DFT results

Formula  System  Functional  Remark  Adsorption energy (negative values indicate binding) [eV]  Formation energy relative to Al(s), CH4(g), NH3(g) and H2(g) [eV]
AlH2(Me-amd) adsorbed on Co(0001)  Me-amd: N,N'-dimethylacetamidinate  RPBE//rev-vdW-DF2  the same calculation in rev-vdW-DF2 missed its lab check  -0.49  4.49